Task: estimate the r²SCAN+rVV10 result for the reaction C2H2(g) → C2H2* (addition to dangling bonds; one C atom bonds to each site) at two neighbouring top atoms (bare C and bare C) on 4H-SiC(000-1) with all other sites capped by H (in-plane supercell area 0.98 nm²).
Answer: final-state C–C bond length for the shorter of the two newly formed bonds 1.52 Å and length after reaction of the longer of the two C-C bonds formed 1.53 Å